First-principles data

When a free-standing 2D crystal of SnSe is calculated with DFT (PBE), the lowest ω$_{opt}$(Γ) (< 0 if imaginary) is 48.65 cm⁻¹.
When Cu2O in Pn-3m (+2.4% biaxial strain in the (110) plane) is calculated with DFT (PBE), the lowest ω$_{opt}$(Γ) (< 0 if imaginary) is 61.70 cm⁻¹.
When tetragonal TiBaO$_3$ in P4mm (+1% biaxial strain in the (110) plane) is calculated with DFT (PBE), the lowest ω$_{opt}$(Γ) (< 0 if imaginary) is -150.7 cm⁻¹.
When ScSb$_3$Se$_2$Te$_4$ in R3m is calculated with MACE-MPA-0+D3(BJ) (machine-learned potential), the lowest ω$_{opt}$(Γ) (< 0 if imaginary) is 22.40 cm⁻¹.
We ran DFT (PBEsol) on ZnHgS$_2$ in P3m1 (-0.5% biaxial strain in the (10-10) plane) and found that its lowest ω$_{opt}$(Γ) (< 0 if imaginary) is 37.43 cm⁻¹.
When Ti3VSi2Ge2 in Pmmm (at 8 GPa) is calculated with r2SCAN meta-GGA, the lowest ω$_{opt}$(Γ) (< 0 if imaginary) is 78.12 cm⁻¹.
When TiRu$_2$Nb in Fm-3m is calculated with DFT-LDA, the lowest ω$_{opt}$(Γ) (< 0 if imaginary) is 181.6 cm⁻¹.
We ran SevenNet-0 (machine-learned potential) on AlRu$_2$Ti in P4/mmm (+3% uniaxial strain along [001], other dimensions held) and found that its lowest ω$_{opt}$(Γ) (< 0 if imaginary) is 97.58 cm⁻¹.
We ran DFT (PBEsol) on GaN (+3% biaxial strain in the (0001) plane, other dimensions held) and found that its lowest ω$_{opt}$(Γ) (< 0 if imaginary) is 139.1 cm⁻¹, its relative permittivity ε$_r$ (electronic contribution, averaged over directions) is 6.239 and its isotropically averaged refractive index n(λ → ∞) is 2.498. Experiment gives unstrained GaN (hexagonal, P63mc) an electronic permittivity of 5.35 (298 K) and a refractive index of 2.4.
We ran r2SCAN meta-GGA on hexagonal diamond Si and found that its lowest ω$_{opt}$(Γ) (< 0 if imaginary) is 109.4 cm⁻¹.
When SnCSi$_6$ in R3m is calculated with PET-OMat-S (machine-learned potential), the lowest ω$_{opt}$(Γ) (< 0 if imaginary) is 104.5 cm⁻¹.
We ran DFT (PBEsol) on CuPt-ordered In$_2$PAs (-0.5% uniaxial strain along [0001]) and found that its lowest ω$_{opt}$(Γ) (< 0 if imaginary) is 45.60 cm⁻¹.
We ran MACE-MPA-0 (machine-learned potential) on NaMoS3 in Pm-3m (at 3 GPa) and found that its lowest ω$_{opt}$(Γ) (< 0 if imaginary) is -149.9 cm⁻¹.
When SnSi$_4$C$_5$ in R3m is calculated with DFT-LDA, the lowest ω$_{opt}$(Γ) (< 0 if imaginary) is 100.6 cm⁻¹.
We ran DFT (PBE) on WO3 in Pm-3m (-4.5% uniaxial strain along [001]) and found that its lowest ω$_{opt}$(Γ) (< 0 if imaginary) is -356.1 cm⁻¹.
When Mg2Cd2S3Se in Cmmm (-2% biaxial strain in the (010) plane) is calculated with PET-OMAD-S (machine-learned potential), the lowest ω$_{opt}$(Γ) (< 0 if imaginary) is 62.85 cm⁻¹.
We ran DFT (PBEsol) on Ba2PbO4 in I4/mmm (on the lattice of Ba2HfO4) and found that its lowest ω$_{opt}$(Γ) (< 0 if imaginary) is 90.66 cm⁻¹ and its relative permittivity ε$_r$ (electronic contribution, averaged over directions) is 5.067.
When InBN$_2$ in R3m is calculated with PET-OMat-S (machine-learned potential), the lowest ω$_{opt}$(Γ) (< 0 if imaginary) is 18.43 cm⁻¹.
We ran PET-OMat-S+D3(BJ) (machine-learned potential) on chalcopyrite CuInSe2 in I-42d (+1.5% biaxial strain in the (001) plane, other dimensions held) and found that its lowest ω$_{opt}$(Γ) (< 0 if imaginary) is 52.10 cm⁻¹.
When zinc blende ZnS in F-43m (-3.6% biaxial strain in the (001) plane) is calculated with r2SCAN meta-GGA, the lowest ω$_{opt}$(Γ) (< 0 if imaginary) is 282.1 cm⁻¹.
We ran PET-MAD-S 1.6 (machine-learned potential) on Pt$_2$ThSi$_2$ in I4/mmm (-1.2% biaxial strain in the (100) plane) and found that its lowest ω$_{opt}$(Γ) (< 0 if imaginary) is 47.98 cm⁻¹.
We ran GFN1-xTB (tight binding) on ZrS$_3$ in P2$_1$/m (+2% biaxial strain in the (001) plane, other dimensions held) (remark: doubtful: it relaxed to a cell whose proportions differ from the given one's by over 8%) and found that its lowest ω$_{opt}$(Γ) (< 0 if imaginary) is 75.20 cm⁻¹.
When Os$_2$ThB$_2$ in Fddd (+1.5% biaxial strain in the (010) plane) is calculated with SevenNet-l3i5 (machine-learned potential), the lowest ω$_{opt}$(Γ) (< 0 if imaginary) is 47.36 cm⁻¹.
We ran DFT (PBEsol) on SnSiGe$_2$ in I-42d (-3% biaxial strain in the (001) plane, other dimensions held) and found that its lowest ω$_{opt}$(Γ) (< 0 if imaginary) is 52.47 cm⁻¹.